DFT results

1. Rb4TeSe (P4/mmm): LDA (VWN) calculated Eg 1.55 eV
2. SnO2 (Pbca): r2SCAN+rVV10 calculated Eg 1.64 eV; vs measured: SnO2 (tetragonal, P42/mnm): band gap = 3.6 eV
3. La2PtAl3 (R-3m), at 2 GPa: HSE06 calculated Eg 0.00 eV
4. HgCdTe2 (I-42d): PBEsol calculated Eg 0.00 eV